Ge(100)-(2×1), with one Br on each dimer atom, etch step (*Ge)2GeBr2 + HBr(g) → (*Ge)GeBr3 + *GeH (HBr breaking the Ge-Ge back bond; once the site has reacted with 1 HBr), 1.28 nm² cell
functional: r2SCAN+rVV10
remark: includes the strain of a crowded layer
newly formed Ge–Br bond distance in the product state: 2.32 Å
newly formed Ge–H bond distance in the product state: 1.53 Å